DFT results

crystal, symmetry, system, functional, result
K2ZnSiS4, I-4, -, DFT-PBEsol, elastic constant C13 25.01 GPa; elastic constant C33 30.43 GPa; elastic constant C44 17.97 GPa; Poisson's ratio (Hill average) 0.319; longitudinal speed of sound in a polycrystal 4.469 km/s; transverse speed of sound in a polycrystal 2.306 km/s
PdNiGa, P4/nmm, -, DFT (r2SCAN), energy of formation -0.45 eV/atom
MgCdSeTe, R3m, under an applied pressure of 2 GPa, DFT-PBEsol, volume 29.0 Å³/atom
CsCl-type ruthenium aluminide, -, +1.5% (110) biaxial strain, DFT (r2SCAN), lowest optical phonon at the zone centre (negative if imaginary) 293.6 cm⁻¹
BSH, P21/m, -, DFT (LDA), volume 12.2 Å³/atom
BaSrCuZn, R3m, on the lattice of BaSrPtZn, HSE12+SOC, calculated band gap 0.00 eV
IrAl, P3m1, in the unit cell of NiAl, DFT-PBEsol, resistivity from phonons at 300 K (in the basal plane) 11.50 μΩ cm; resistivity from phonons at 300 K (along c) 24.07 μΩ cm; electron-phonon coupling constant λ 0.367; electrons' mean free path at 300 K 7.436 nm
Ir2CdAl, P4/mmm, -, hybrid DFT (HSE06), lowest optical phonon at the zone centre (negative if imaginary) 102.8 cm⁻¹